At the HSE06 level, a Mn interstitial defect in tetragonal GeO2 (remark: a lower state may be missing; this method missed its lab check on levels) shows a ZPL position for hole capture by a center of charge +2 of 2.29 eV, a structural relaxation energy after a defect of charge +2 captures a hole of 1.37 eV, an average vibrational quantum for hole capture by a center of charge +2 of 80 meV, a lower bound on the HR factor for hole capture at charge +2 of 17.3, a classical barrier for nonradiative hole capture in charge state +2 of 0.15 eV and a luminescence peak if a centre of charge +2 captures a hole radiatively of 0.92 eV.
At the PBEsol on HSE06 geometries level, a Ta-on-Hf substitution in HfO4Zr (Pc) (polar orthorhombic phase, Hf and Zr in alternate (001) planes, charge -1, spin 1, about C1 symmetry, nucleus: Zr with 7 O at 2.05 to 2.33 Å, 3.36 Å from the atom with the most spin) (remark: hardly checked against measurements for such a metal; the isotropic part is numerically unsure by about 3 MHz; the isotropic part lacks core polarization) shows an isotropic hyperfine parameter a for zirconium-91 of 4.48 MHz.
According to r²SCAN, Pd at the (20-21)[1-210] symmetric tilt grain boundary of hcp Ru (one solute per 0.72 nm² of boundary area) (remark: only its sign was checked against measurements; the host has moments that may be an artifact) has a change in ideal work of separation per segregant atom, Rice-Wang thermodynamic model, segregant remaining at its as-fractured site (negative if embrittling) of -0.52 eV and a W_sep(segregated) − W_sep(clean), as-cleaved solute position of -0.12 J/m2.
At the HSE06 level, an O vacancy near the interface of HfO2/SiO2 on Si(001) (0.1 Å into the amorphous SiO2 from interface 3, the second interface of SiO2 with HfO2, at a site bonded to 3 Hf) (remark: one site in one model) shows a total spin magnetisation in charge state 0 of 0.00 μB and a shortest Hf-Hf distance across the vacancy in charge state 0 of 3.06 angstrom.